Computed values

compound & case & theory & remark & activation energy from the adsorbed reactant [eV] \\
\hline
reaction AlH(Me-amd)* → Al(Me-amd)* + H* on Al/Cu-terminated η2-CuAl(001) (axes b < c < a) & Me-amd: N,N'-dimethylacetamidinate & optB88-vdW//rev-vdW-DF2 & the same calculation in rev-vdW-DF2 missed its lab check; the barrier may be too low, as DFT didn't follow the whole path & 1.51 \\
MoOCl$_{4}$* dissociation to MoCl$_{4}$* + O* on Cl/Mo(321) with 7.2 Cl atoms/nm² & simulation cell of 1.11 nm² in the surface plane & r2SCAN+rVV10//rev-vdW-DF2 & the same calculation in rev-vdW-DF2 missed its lab check on clean surfaces' barriers; an adsorbed state may be short-lived; it may split as it lands; the layer rearranges into a higher form than its reference, and a lower one may exist; further bonds break past the saddle & 0.00 \\